{"formula": "rutile nickel(II) fluoride", "sg": "#136", "case": "(001) in-plane biaxial strain of +2%", "xc": "CHGNet 0.3.0 (machine-learned potential)", "remark": "without LO-TO splitting", "maximum zone-center phonon frequency (no LO-TO splitting) [cm⁻¹]": 393}
{"formula": "Ti4Si3Ge", "sg": "P2/m", "case": "-0.8% uniaxial strain along [001]", "xc": "PBEsol", "longest Ge–neighbour distance in the first coordination sphere [Å]": 2.963, "mean strain normal to the load axis [%]": 0.304}
{"formula": "CdI2", "case": "sheet", "xc": "rSCAN", "ionisation energy [eV]": 6.7}
{"formula": "L12 Ni3Pt", "sg": "Pm-3m", "xc": "PBE", "N(E) within ~0.2 eV of EF [states/eV per atom]": 1.583, "mean carrier speed at the Fermi energy [10⁵ m/s]": 2.604, "spin polarization around the Fermi energy [%]": -62.23, "largest local spin magnetic moment μ_spin [Bohr magnetons]": 0.712}